First-principles data

Compound  Symmetry  System  Functional  Result
monoclinic Cd2MgSeSTe  Cm  (001) plane strained biaxially by +3%, remaining dimensions unchanged  r2SCAN  theoretical smallest direct gap 1.418 eV
monoclinic GaBa2K2BO6  Cm  -  PBEsol+D3(BJ)  mean electron effective mass 0.54 m_e
orthorhombic InSc2Mg  Cmcm  -  HSE06  lowest optical phonon at the zone centre (negative if imaginary) 60.01 cm⁻¹
trigonal Al5GaN5P  P3m1  ε_biax = +1% in the (0001) plane  PBEsol  lattice constant a 3.242 Å; lattice constant c 15.76 Å; density 3.539 g/cm³; mean distance to the nearest neighbour 1.945 Å; shortest distance from P to its first shell of neighbours 2.211 Å; longest distance from P to its first shell of neighbours 2.385 Å